With HSE, we obtain for Ag substituting for Pt (10-fold site) in Pt8Al2Si [P-1] (1 in 24) a substitution energy of 0.5 eV.
With r²SCAN, we obtain for Ni_Fe (next to 8 Co and 6 Fe) in Fe6Co5Pt [P-3m1] (substituted fraction x = 1/18) a substitution energy of 0.5 eV.
With GGA-PBEsol, we obtain for Ge_Al (next to 4 As) in GaAl3P2As2 [P-4m2] (substituted fraction x = 1/12) a substitution energy of 1.6 eV.
Calculations on Ge_Sb in InGa3P3Sb [Pmm2] (substituted fraction x = 1/4) with PET-MAD-S 1.6 (machine-learned potential) yield a substitution energy of 0.1 eV.